{"compound": "SrLaGa4", "space_group": "I-4m2", "system": "on the lattice of SrLaSi4", "method": "rMS-RPBEl", "computed band gap Eg [eV]": 0.00}
{"compound": "ZrRu4Al3", "space_group": "P4/mmm", "method": "TM", "computed band gap Eg [eV]": 0.00}